Calculated properties

| Compound | Symmetry | Case | Theory | Calculated min. direct gap [eV] |
|---|---|---|---|---|
| Mg$_{2}$GeSiN$_{4}$ | Pc, monoclinic | +3% [100]/[010] shear strain | HSEsol | 5.019 |